Simulation summary

Crystal & Symmetry & System & Functional & Cleaving energy [J/m2] \\
\hline
tetragonal FeRhSe$_{2}$ & P$\bar{4}$m2, No. 115 & two-dimensional crystal, 2 layers & rVV10 & 0.53 \\